DFT results

cubic AlCaRbF$_6$ [F$\bar{4}$3m] by DD-r2SCANH with spin-orbit coupling -> theoretical band gap E$_g$ 13.57 eV
rhombohedral Co$_3$Ti$_2$Si [R$\bar{3}$m] by DFT-r2SCAN -> volume per atom 12.1 Å^3/atom